Computed values

Formula; Space group; Case; Method; Remark; Lowest resonant phonon-scattering frequency (sharp or broad, from the scattering phase shifts) [THz]
C; Fd-3m; Te on C's site, charge -1, 1 unpaired electron, Te relaxed off the site; r2SCAN + T-matrix; "not checked against measurements; leaves out scattering by the defect's spin or reorientation"; 5.5